Calculated properties

| Formula | Symmetry | Method | Remark | Volume [Å³/atom] |
|---|---|---|---|---|
| Rh2AlGa | P2_1, no. 4 | PET-OMAD-S+D3(BJ) (machine-learned potential) | - | 13.3 |
| HfVS2Se2 | Pm, no. 6 | r²SCAN+D3(BJ) | - | 21.3 |
| K2NiF4-type potassium tetrafluorocobaltate(II) | I4/mmm, no. 139 | DFT-LDA | - | 14.1 |
| CsRbMn2Br6 | P-6m2, no. 187 | SOGGA | not the ground state | 30.6 |
| Ba2P | Fd-3m | PET-OMAD-S (machine-learned potential) | - | 46.8 |
| Y4CuAg3Se8 | P3m1, no. 156 | MACE-MPA-0 (machine-learned potential) | - | 26.1 |
| Sn6CuAg5 | R-3 | r²SCAN+SOC | - | 22.4 |
| MgYAu2 | P4/mmm, no. 123 | MACE-MPA-0 (machine-learned potential) | - | 20.8 |
| WSb2S | C2/m, no. 12 | MACE-MPA-0 (machine-learned potential) | - | 25.2 |
| NiFe2Se4 | C2/m, no. 12 | DFT (PBEsol) | - | 15.5 |
| Ga3PAs2 | C2, no. 5 | DFT (PBEsol) | - | 21.8 |
| YbZnPb | P63mc | MACE-MPA-0 (machine-learned potential) | - | 25.2 |